DFT results

unsupported (101) nanosheet comprising 6 cationic layers of t-Hf₀.₅Zr₀.₅O₂ (P42/nmc), indexed on a 3.6 × 3.6 × 5.2 Å cell, Hf and Zr in alternate planes, bare, doped with 1 Ti for Hf per 45 Å² cell, dopants in the outermost cation layer; r²SCAN+rVV10 (remark: not checked against measurements; the doped film is only metastable); dissolution energy of rutile TiO₂ with displaced host cations forming monoclinic HfO₂ 0.184 eV per Ti; E_vac offset change vs. undoped film (dopant-side face − far face) -0.21 eV
a free-standing (100) film of 6 cation layers cut from polar orthorhombic (Pca21) HfO2, polar axis c, 1×2 cell, bare, doped with 1 Ti for Hf per 51 Å² cell, dopants in the second cation layer; PBEsol on r²SCAN+rVV10 geometries (remark: not checked against measurements); dissolution energy of rutile TiO₂ with displaced host cations forming monoclinic HfO₂ -0.008 eV per Ti; E_vac offset change vs. undoped film (dopant-side face − far face) -0.02 eV
a free-standing (001) film of 6 cation layers cut from polar orthorhombic (Pca21) ZrO2, polar axis c, 1×2 cell, with 2 × (OH⁻ added on the positive face and H⁺ added on the negative face), doped with 1 Ti for Zr per 53 Å² cell, dopants in the outermost cation layer at the polarization's negative face; PBEsol on r²SCAN+rVV10 geometries (remark: not checked against measurements); dissolution energy of rutile TiO₂ with displaced host cations forming monoclinic ZrO₂ -0.330 eV per Ti